First-principles data

vdW-DF2 gives Cd$_{2}$Sc$_{2}$O$_{5}$ (space group P-3m1, trigonal) (at 4 GPa) a volume per atom of 13 Å3/atom.
DFT-LDA gives wurtzite SiGe (space group P63mc) a theoretical direct gap E$_{g}$,dir of 0.588 eV.